Calculated properties

compound & space group & system & functional & remark & result & measured \\
\hline
Cu-Au-Ag-In compound CuAuAgIn2 & #156 & - & PBEsol & without LO-TO splitting & ω_max(Γ) 188 cm-1 & - \\
ordered In0.75Ga0.25Sb & #121 & - & r2SCAN & doubtful: the gap is so narrow that the bands may be crossed or inverted & calculated direct gap Eg,dir 0.066 eV & - \\
sodium chromium hydride (Na3CrH6) & #148 & - & r2SCAN & - & magnetic moment 0.30 μ_B/atom & - \\
1T-niobium(IV) selenide & - & under an applied pressure of 8 GPa & rVV10 & - & a 3.415 angstrom; c lattice constant 5.948 angstrom; calculated density 6.935 g/cm³; nearest-neighbor distance averaged over all atoms 2.601 angstrom; shortest Nb nearest-neighbour distance 2.601 angstrom; maximum first-shell bond length around niobium 2.601 angstrom & NbSe2 (CdI2 type, P-3m1) at ambient pressure: a = 3.53, c = 6.29 Å (listed with 1050 C); NbSe2 (P63/mmc) at ambient pressure: density 6480 kg/m³ \\
Ru-Ir compound Ru7Ir & #35 & - & PBEsol & - & density of states within about 0.2 eV of the Fermi energy 0.762 states/eV per atom; modulus of rigidity (Hill average) 217.1 GPa; Young's modulus (Voigt–Reuss–Hill average) 540.9 GPa; Poisson's ratio (Hill) 0.246; polycrystalline longitudinal elastic wave velocity vl 6.799 km/s; aggregate shear-wave velocity VS 3.947 km/s & - \\
sodium gallium hydride (NaGaH) & #166 & - & MACE-MPA-0 (machine-learned potential) & - & C44 20.78 GPa; Poisson's ratio (Hill) 0.259; polycrystalline longitudinal elastic wave velocity vl 4.211 km/s; aggregate shear-wave velocity VS 2.402 km/s; Debye temperature from elastic wave velocities 307.8 K & - \\
ordered Mg0.5Zn0.5Se & #160 & - & GAM & without LO-TO splitting & ω_max(Γ) 273 cm-1 & - \\
rubidium tantalum fluoride (RbTaF3) & #221 & (001)-plane biaxial strain: -2.25% & HSE06 & - & density of states within about 0.2 eV of the Fermi energy 0.701 states/eV per atom; average of the two in-plane principal stresses (tension taken as positive) -1.587 GPa & - \\